Computed values

We ran r²SCAN on the point defect Se$_{\mathrm{S}}^{0}$ (site 1 of 2) in monoclinic Pb$_6$S$_2$SeTe$_3$ (space group C2) (36-atom host supercell) and found that its avg. 1NN radial relaxation around the defect (+ outward, − inward) is 0.055 Å and its maximum displacement of a host atom from its unrelaxed position is 0.173 Å. We ran r²SCAN on the point defect Rh$_{\mathrm{B}}^{0}$ in anti-NiAs-type rhodium monoboride (32-atom host supercell) and found that its avg. 1NN radial relaxation around the defect (+ outward, − inward) is 0.184 Å and its maximum displacement of a host atom from its unrelaxed position is 0.244 Å. When the point defect Zn$_{\mathrm{Co}}^{0}$ (next to 6 Co, 5 Si and 2 Zn) in rhombohedral ZnCo$_4$Si$_3$ (space group R3) (32-atom host supercell) is calculated with GGA-PBEsol, the avg. 1NN radial relaxation around the defect (+ outward, − inward) is 0.035 Å and the maximum displacement of a host atom from its unrelaxed position is 0.148 Å. When a neutral Ni vacancy (next to 10 Co and 2 Ni) in Co13Ni3 (space group Amm2) (32-atom cell) is calculated with r²SCAN, the avg. 1NN radial relaxation around the defect (+ outward, − inward) is -0.032 Å and the maximum displacement of a host atom from its unrelaxed position is 0.044 Å. We ran r²SCAN on the point defect V$_{\mathrm{Au}}^{0}$ in hexagonal Au$_2$ScMg (space group P6$_3$/mmc) (32-atom host supercell) and found that its avg. 1NN radial relaxation around the defect (+ outward, − inward) is -0.152 Å and its maximum displacement of a host atom from its unrelaxed position is 1.360 Å. We ran r²SCAN on a neutral Ga-on-Mg antisite (next to 2 Ga and 10 Mg) in Mg14GaSn (space group P-6m2) (32-atom cell) and found that its avg. 1NN radial relaxation around the defect (+ outward, − inward) is -0.036 Å and its maximum displacement of a host atom from its unrelaxed position is 0.093 Å. We ran r²SCAN on a neutral Ir-on-Sc antisite (next to 1 Cu, 4 Ir, 3 Mg and 6 Sc) in MgSc4Ir2Cu (space group R-3m) (32-atom cell) and found that its avg. 1NN radial relaxation around the defect (+ outward, − inward) is -0.059 Å and its maximum displacement of a host atom from its unrelaxed position is 0.705 Å. When the point defect V$_{\mathrm{Pd}}^{0}$ (site 2 of 5) in tetragonal SnPd$_{14}$Ti (space group P4/mmm) (32-atom host supercell) is calculated with r²SCAN, the avg. 1NN radial relaxation around the defect (+ outward, − inward) is -0.019 Å and the maximum displacement of a host atom from its unrelaxed position is 0.031 Å. We ran r²SCAN on the point defect La$_{\mathrm{Ca}}^{0}$ in monoclinic La$_2$Mg$_5$Ca (space group C2/m) (32-atom host supercell) and found that its avg. 1NN radial relaxation around the defect (+ outward, − inward) is 0.022 Å and its maximum displacement of a host atom from its unrelaxed position is 0.039 Å. We ran r²SCAN on the point defect V$_{\mathrm{Al}}^{0}$ in cubic AlRhRuSi (space group F$\bar{4}$3m) (32-atom host supercell) and found that its avg. 1NN radial relaxation around the defect (+ outward, − inward) is 0.015 Å and its maximum displacement of a host atom from its unrelaxed position is 0.062 Å. When the point defect V$_{\mathrm{Te}}^{0}$ in monoclinic Ge$_2$STe (space group Cc) (32-atom host supercell) is calculated with GGA-PBEsol, the avg. 1NN radial relaxation around the defect (+ outward, − inward) is -0.275 Å and the maximum displacement of a host atom from its unrelaxed position is 1.110 Å. When the point defect V$_{\mathrm{La}}^{0}$ (next to 1 As, 2 S and 3 Te) in rhombohedral La$_8$AsTe$_4$S$_3$ (space group R$\bar{3}$m) (32-atom host supercell) is calculated with r²SCAN, the avg. 1NN radial relaxation around the defect (+ outward, − inward) is 0.019 Å and the maximum displacement of a host atom from its unrelaxed position is 0.117 Å.